First-principles data

Ta3Al2C in P4132, P on the C site, substituted fraction x = 1/4 / SCAN (remark: doubtful: it includes the strain energy of another functional's geometry) / ΔE_sub: 0.75 eV
Cd5SSe3Te in Cm, neutral antisite S on the Se sublattice (site 2 of 3), 30-atom simulation cell / HSE / average displacement of first-nearest-neighbor atoms away from the defect site: -0.085 Å / max. displacement of host atoms: 0.085 Å
glaserite-type Rb3LuP2O8, neutral vacancy on the Rb sublattice (7-fold site), 42-atom simulation cell / r2SCAN+D4 / total spin magnetic moment of the cell: 1 Bohr magnetons / highest spin moment of any atom: 0.096 Bohr magnetons
Cu2AsSe2S in Cmc21 / GGA-PBEsol (remark: without LO-TO splitting) / top zone-centre optical mode: 339 cm^-1